Calculated properties

We ran MVS on GaAl3N3As (space group Cm) (at 2 GPa) and found that its density of states within about 0.2 eV of the Fermi level is 0.051 states/eV per atom.
When RuCuCaGe2 (space group I-4m2) is calculated with PBEsol+SOC, the density of states within about 0.2 eV of the Fermi level is 0.580 states/eV per atom.
When ScZrY2P2 (space group Immm) is calculated with WC, the density of states within about 0.2 eV of the Fermi level is 1.117 states/eV per atom.
We ran HSE06+D3(BJ) on SnHfS2Te2 (space group P3m1) (+3% uniaxial strain along [11-20], other dimensions held) and found that its density of states within about 0.2 eV of the Fermi level is 0.084 states/eV per atom, its energy relative to the unstrained cell is 6.204 meV/atom and its uniaxial stress, positive in tension is 2.745 GPa.
We ran LDA on GePb9 (space group R3m) (remark: doubtful) and found that its density of states within about 0.2 eV of the Fermi level is 0.308 states/eV per atom.
We ran r2SCAN+SOC on RuNb (space group Cmmm) and found that its density of states within about 0.2 eV of the Fermi level is 0.971 states/eV per atom and its mean Fermi velocity is 4.260 10⁵ m/s.
We ran r2SCAN+SOC on InCo (space group Pm-3m) and found that its density of states within about 0.2 eV of the Fermi level is 0.616 states/eV per atom, its largest spin moment on one atom is 0.923 μB and its largest orbital moment on one atom, in size is 0.039 μB.
When W2B (space group I4/mcm) (+1.5% uniaxial strain along [100]) is calculated with r2SCAN+SOC, the density of states within about 0.2 eV of the Fermi level is 0.525 states/eV per atom, the energy relative to the unstrained cell is 3.649 meV/atom and the uniaxial stress, positive in tension is 6.354 GPa.
We ran r2SCAN+SOC on AgIrTi4 (space group P4/mmm) (at 8 GPa) and found that its density of states within about 0.2 eV of the Fermi level is 0.473 states/eV per atom.
We ran HSEsol on Mo2N (space group P63/mmc) and found that its density of states within about 0.2 eV of the Fermi level is 0.509 states/eV per atom.
We ran PBEsol on Zr2Ta2CN (space group P3m1) and found that its density of states within about 0.2 eV of the Fermi level is 0.613 states/eV per atom, its shear modulus (Hill average) is 65.21 GPa, its Young's modulus (Hill average) is 176.7 GPa, its elastic constant C11 is 377.6 GPa, its elastic constant C12 is 128.9 GPa and its elastic constant C13 is 110.8 GPa.
We ran BEEF-vdW on Au4Sc (space group I4/m) and found that its density of states within about 0.2 eV of the Fermi level is 0.324 states/eV per atom.
We ran r2SCAN+SOC on GaCd2Ag (space group R3m) and found that its density of states within about 0.2 eV of the Fermi level is 0.283 states/eV per atom and its mean Fermi velocity is 10.34 10⁵ m/s.
When SnAu4Sc (space group P6/mmm) is calculated with TASK, the density of states within about 0.2 eV of the Fermi level is 0.345 states/eV per atom.
We ran r2SCAN+SOC on Sn3CuBa (space group I4mm) and found that its density of states within about 0.2 eV of the Fermi level is 0.242 states/eV per atom.
When MgSc2Al (space group Fm-3m) is calculated with SG4, the density of states within about 0.2 eV of the Fermi level is 0.659 states/eV per atom and the mean Fermi velocity is 3.149 10⁵ m/s.
We ran MS0 on La2AlSi2 (space group Immm) and found that its density of states within about 0.2 eV of the Fermi level is 0.653 states/eV per atom.
When MgLa (space group Imma) is calculated with r2SCAN, the density of states within about 0.2 eV of the Fermi level is 0.849 states/eV per atom, the mean Fermi velocity is 3.678 10⁵ m/s, the Drude plasma energy (mean over directions) is 3.506 eV and the resistivity times mean free path, ρλ (mean over directions) is 17.92 10⁻¹⁶ Ω m².
When Ni2FeMn3 (space group P4/mmm) (+1.5% biaxial strain in the (110) plane) is calculated with BLYP (remark: doubtful: the cells may be in different spin or electronic states, so their differences needn't come from the stated change), the density of states within about 0.2 eV of the Fermi level is 0.841 states/eV per atom, the spin polarisation near the Fermi level is 10.50 % and the largest spin moment on one atom is 3.467 μB.
We ran HISS on NiRu2 (space group P-3m1) (+0.8% biaxial strain in the (0001) plane) and found that its density of states within about 0.2 eV of the Fermi level is 0.889 states/eV per atom and its mean Fermi velocity is 5.452 10⁵ m/s.
We ran LDA on Zr4P2Se3S (space group Pm) (-0.75% uniaxial strain along [100]) (remark: doubtful) and found that its density of states within about 0.2 eV of the Fermi level is 0.371 states/eV per atom.
When La2PtCu (space group Amm2) (-2.4% biaxial strain in the (100) plane) is calculated with PBEsol, the density of states within about 0.2 eV of the Fermi level is 0.926 states/eV per atom, the mean Fermi velocity is 3.650 10⁵ m/s, the energy relative to the unstrained cell is 6.944 meV/atom and the mean in-plane stress, positive in tension is -1.899 GPa.
When Sn2Rh (space group Fm-3m) is calculated with PBEsol, the density of states within about 0.2 eV of the Fermi level is 0.388 states/eV per atom, the mean Fermi velocity is 8.367 10⁵ m/s, the shear modulus (Hill average) is 33.54 GPa, the Young's modulus (Hill average) is 91.65 GPa, the elastic constant C11 is 163.4 GPa and the elastic constant C12 is 89.79 GPa.
We ran HSE06 on AgAuSc (space group I4mm) (-2% uniaxial strain along [110]) and found that its density of states within about 0.2 eV of the Fermi level is 0.275 states/eV per atom, its mean Fermi velocity is 6.821 10⁵ m/s, its energy relative to the unstrained cell is 4.639 meV/atom and its uniaxial stress, positive in tension is -4.038 GPa.
When Zr2P2O (space group C2/m) (-3% biaxial strain in the (100) plane) is calculated with SG4, the density of states within about 0.2 eV of the Fermi level is 0.195 states/eV per atom, the energy relative to the unstrained cell is 25.72 meV/atom and the mean in-plane stress, positive in tension is -7.880 GPa.
We ran PBEsol on YNi4Al (space group Cmmm) and found that its density of states within about 0.2 eV of the Fermi level is 0.560 states/eV per atom, its shear modulus (Hill average) is 74.34 GPa, its Young's modulus (Hill average) is 192.1 GPa, its Poisson's ratio (Hill average) is 0.292, its longitudinal speed of sound in a polycrystal is 5.964 km/s and its transverse speed of sound in a polycrystal is 3.232 km/s.
We ran HSE06 on Mg2LuAs2 (space group P-3m1) and found that its density of states within about 0.2 eV of the Fermi level is 0.256 states/eV per atom.
When GaZn2Nb (space group P4/mmm) is calculated with HSE06, the density of states within about 0.2 eV of the Fermi level is 0.182 states/eV per atom, the mean Fermi velocity is 8.592 10⁵ m/s, the shear modulus (Hill average) is 89.08 GPa, the Young's modulus (Hill average) is 218.8 GPa, the elastic constant C11 is 249.2 GPa and the elastic constant C12 is 87.07 GPa.
When LiTa2 (space group P21/m) (at 15 GPa) is calculated with r2SCAN+SOC, the density of states within about 0.2 eV of the Fermi level is 0.803 states/eV per atom.
We ran PBEsol on PdF3 (space group R-3c) (+1.8% shear strain between [1-100] and [11-20]) and found that its density of states within about 0.2 eV of the Fermi level is 0.706 states/eV per atom, its energy relative to the unstrained cell is 0.206 meV/atom and its shear stress is 0.281 GPa.
We ran HSE06 on Al4FeTi3 (space group P4/mmm) and found that its density of states within about 0.2 eV of the Fermi level is 0.456 states/eV per atom.
We ran HISS on L12 GaFe3 and found that its density of states within about 0.2 eV of the Fermi level is 0.585 states/eV per atom, its spin polarisation near the Fermi level is -61.14 % and its largest spin moment on one atom is 3.060 μB. Experiment gives GaFe3 (Fm-3m) an ordered moment of 2.18 μB (for Fe, 298 K, site D).